Computed values

wurtzite GaN, (V_Ga + Be_Ga) complex, lowest formation energy configuration for each q / DFT (r2SCAN) (remark: the spin is unsure; not checked against measurements) / (2-/1-) double acceptor level above the valence band 1.29 eV / pressure coefficient of the energy separation from the VBM up to the (-1/-2) level 2 meV/GPa / pressure derivative of the (-1/-2) level depth below the conduction-band minimum 34 meV/GPa
4H-SiC (P63mc), (Ti_Si + Cl_C) complex, 4H polytype, charge 0, spin 1/2, on the quasi-cubic site of C and the quasi-cubic site of Si, about Cs symmetry, nucleus: Si with 3 C at 1.82 to 1.84 Å and 1 Cl at 2.24 Å, 3.84 Å from the atom with the most spin, mean of 2 alike / r2SCAN on HSE06 geometries (remark: the ground state is unsure) / Voronoi spin population of the atom 0.014 electrons
molybdenum-doped Zn2SnO4 (P4122) (Mo on 6.25% of Sn sites, 7.7 × 10²⁰ Mo atoms per cm³), neutral dopants arranged periodically, fixed undoped r2SCAN cell, without spin-orbit interaction / TASK on r2SCAN geometries (remark: not checked against measurements) / calculated mean E − E_VBM of the lowest majority-spin Mo d level in the gap 1.91 eV / calculated bottom of the lowest majority-spin Mo d level in the gap (above the valence band edge) 1.82 eV / calculated upper edge of the lowest majority-spin Mo d gap state, relative to the VBM 1.99 eV / fractional occupation of the lowest majority-channel Mo d level in the gap 100 % / share on Mo of the lowest majority-spin Mo d level in the gap 73 %
5-layer stack of H-MoTe2 in AbA BcB AbA CaC AbA stacking, stacking listed bottom to top, anions in uppercase / r2SCAN+rVV10 / distance between neighboring atomic planes at the interface of layers 1 and 2 from the bottom 3.568 Å / distance between neighboring atomic planes at the interface of layers 2 and 3 from the bottom 3.560 Å / distance between neighboring atomic planes at the interface of layers 3 and 4 from the bottom 3.560 Å / distance between neighboring atomic planes at the interface of layers 4 and 5 from the bottom 3.570 Å
intermetallic ScAl (Pm-3m), freestanding 0.49 nm (111) film, 5 atomic planes, both outermost planes Al, [10-1] transport at 300 K / PBEsol on rescaled r2SCAN geometries (remark: not checked against measurements; partly reconstructed from the ideal cut; functionals differ widely on its moments) / ballistic-limit G/W (chemical potential shift Δμ = -0.2 eV) 1.93 G₀/nm / ballistic-limit G/W (chemical potential shift Δμ = -0.1 eV) 3.23 G₀/nm / ballistic-limit G/W (chemical potential shift Δμ = +0.1 eV) 4.18 G₀/nm / ballistic-limit G/W (chemical potential shift Δμ = +0.2 eV) 2.39 G₀/nm
clean β-Ga2O3(010), ordered monolayer of the sulfonic acid C12H26O3S (R-SO3H → RSO3* + H*, R = dodecyl, H* on a surface anion), 3-molecule cell, 4.37 molecules/nm² / rev-vdW-DF2 (remark: this kind of calculation missed its lab check; such changes were mostly too negative) / work function shift ΔΦ on coating (vacuum-level step, excluding band bending) -1.25 eV
Al(Me-amd)(CH3)2 adsorbed on Al/Cu-terminated θ-CuAl2(101), Me-amd: N,N'-dimethylacetamidinate / r2SCAN+rVV10//rev-vdW-DF2 (remark: the same calculation in rev-vdW-DF2 missed its lab check) / adsorption energy, with more negative values meaning stronger binding -1.61 eV / ΔE_form (ref. Al(s), CH4(g), NH3(g), H2(g)) 3.64 eV
intermetallic NbAl3 (I4/mmm), D022 lattice held at a constant hydrostatic pressure of 4 GPa and strained in tension along [001], other stresses relaxed, stress and strain counted from the state at pressure / DFT (r2SCAN) / ΔV/V0 at 15% tensile strain 12.0 %
hydroxylated anatase TiO2 (001) facet with 4.7 singly coordinated OH groups per nm², Si atom (in Cl5Si2; bonded to 3 Cl and Si) of the adsorbed product of the step O-H* + Si2Cl6 → O-Si(SiCl3)Cl2* + HCl (SiCl3 = trichlorosilyl), coverage 0.78 × 10¹⁴ cm⁻² / HSE06 ΔSCF on r2SCAN+rVV10 geometries (remark: not checked against measurements; the real surface's full reconstruction is left out; the product may have lower forms) / Si 2p3/2 BE shift (reference: Si attached to Si and 3 Cl in Si2Cl6 vapor) -1.07 eV
La atom occupying an Cu site in amorphous Cu50Ta50, average over sites / DFT (r2SCAN) (remark: not checked against measurements; a learned potential made the glass; some hops differ from the host atom's; only 2 sites gave a value; sites were chosen for an easy hop of the host's atom) / binding energy to a neighboring Cu vacancy (positive = attractive) 1.11 eV
Si-I, (Mn_i + Au_Si) complex, lowest formation energy configuration for each q / DFT (r2SCAN) / lowest eigenvalue of the elastic dipole tensor in charge state 0 (positive for lattice expansion) 0.9 eV / intermediate principal elastic dipole component, charge 0 (sign convention: positive = expansive) 7.5 eV / largest principal value of the elastic dipole tensor in charge state 0 (positive for lattice expansion) 9.6 eV
monoclinic HfO2, (Ta_Hf + Al_Hf) complex, charge -1, spin 1/2, about C1 symmetry, nucleus: Ta with 7 O at 2.02 to 2.23 Å, part of the defect and with the most spin / DD-PBE0 on HSE06 geometries (remark: transition-metal guests' couplings missed their lab check; the orbital term is left out, and may be large; the isotropic part lacks core polarization) / dipolar hyperfine coupling constant of ¹⁸¹Ta (T in A∥ = a_iso + 2T) 77.4 MHz